Calculated properties

crystal, space group, case, theory, remark, principal component of A(¹⁷⁷Hf) with the smallest absolute value [MHz], intermediate-magnitude principal value of the ¹⁷⁷Hf hyperfine tensor [MHz], principal component of A(¹⁷⁷Hf) with the largest absolute value [MHz]
HfZrO4, Pc, "La on Hf's site next to W on Hf's site, polar orthorhombic phase, Hf and Zr in alternate (001) planes, charge -1, spin 1, about C1 symmetry, nucleus: Hf with 7 O at 2.04 to 2.24 Å, 3.48 Å from the atom with the most spin", HSE, hardly checked against measurements for such a metal; the isotropic part lacks core polarization, 6.89, 7.19, 8.12